Simulation summary

r²SCAN gives cubic NbCoNiAl (F-43m, #216) a magnetic moment of 0.42 μB per atom.

r²SCAN gives a (001) film of EuCrO3 (about 8 Å thick, with S for the outermost O) a magnetic moment of 1.80 μB per atom.

r²SCAN predicts that the (110) surface of Ru4FeGa5 (P4/mmm) (8.4 Å film) has a magnetic moment of 0.38 μB per atom.

r²SCAN gives tetragonal Ti6Fe3CoZn2 (I4mm, #107) (remark: doubtful) a magnetic moment of 0.09 μB per atom.

GGA-PBEsol gives a (010)-oriented surface of orthorhombic BaSr2FeO5 (Immm, #71) (11.7 Å film) a magnetic moment of 0.44 μB per atom.

PBEsol+SOC predicts that a (100)-oriented surface of tetragonal YMn2Si2 (I4/mmm, #139) (3.8 Å film) has a magnetic moment of 1.07 μB per atom.

LDA gives tetragonal Ir2NiO6 (P4_2/mnm, #136) a magnetic moment of 0.13 μB per atom.

LDA predicts that a (11-20)-oriented surface of hexagonal MnIr3 (P-6m2, #187) (8.0 Å film) (remark: doubtful) has a magnetic moment of 0.32 μB per atom.

HSE06 predicts that tetragonal TiCoNi6 (P4/mmm, #123) has a magnetic moment of 0.55 μB per atom.

HSE06 gives MoPO4F (C2/c) a magnetic moment of 0.29 μB per atom.

HSE06 gives a (001)-oriented surface of tetragonal Ni2Cu (I4_1/amd, #141) (20.9 Å film) a magnetic moment of 0.58 μB per atom.

GGA-PBEsol predicts that a (100) film of FeRh2Ge (about 8 Å thick (on the ordered crystal's own axes), with Mn for the outermost Fe) has a magnetic moment of 1.00 μB per atom.

PBEsol+SOC gives a (110)-oriented surface of tetragonal YNpSb2 (P4/mmm, #123) (6.1 Å film) a magnetic moment of 0.91 μB per atom.

r²SCAN gives a (11-20)-oriented surface of hexagonal MnFe2Co (P-6m2, #187) (7.3 Å film) a magnetic moment of 2.94 μB per atom.

GGA-PBEsol gives the (111) surface of Co (Fm-3m) (8.0 Å film) a magnetic moment of 1.67 μB per atom.

GGA-PBEsol predicts that tetragonal LiFeCl4 (I-4, #82) has a magnetic moment of 0.83 μB per atom.

TASK predicts that a sheet of orthorhombic UO2Br (Cmcm, #63) (1 layer) has a magnetic moment of 0.25 μB per atom.

GGA-PBEsol predicts that a (10-10)-oriented surface of hexagonal CsVI3 (P6_3/mmc, #194) (20.7 Å film) (remark: not the ground state) has a magnetic moment of 0.60 μB per atom.

HSE06 predicts that monoclinic ZnCoTe2O6 (P2_1/c, #14) has a magnetic moment of 0.30 μB per atom.

r²SCAN predicts that a (11-20)-oriented surface of trigonal BaIrGeO6 (P312, #149) (7.7 Å film) (remark: not the ground state; doubtful) has a magnetic moment of 0.19 μB per atom.

rMS-RPBEl gives a (111) film of Mn3Sb (about 9 Å thick, with Rh for the outermost Mn) a magnetic moment of 0.97 μB per atom.

r²SCAN gives Ag2CrO2 (P-3m1) a magnetic moment of 0.55 μB per atom.

PBEsol+SOC predicts that a (110)-oriented surface of cubic CrIrAl2 (Fm-3m, #225) (4.2 Å film) has a magnetic moment of 0.98 μB per atom.

LAK gives cubic Co8Fe4SiGe3 (Pm-3m, #221) a magnetic moment of 1.50 μB per atom.